Simulation summary

* Zr2Ta4Mo2Si3Ge (C2): r²SCAN mean distance from Si to its 10 nearest neighbours 2.634 Å, mean distance from Ge to its 10 nearest neighbours 2.665 Å
* YHOS (P21/m), (010) surface, 5.8 Å film: MACE-MPA-0 (machine-learned potential) surface energy 0.7 J/m²
* Ti2TaNbC3 (R3m), (11-20) face, 7.7 Å film: GGA-PBEsol work function 3.5 eV
* beta-TeI (C2/m): revTPSS electron effective mass 0.31 electron masses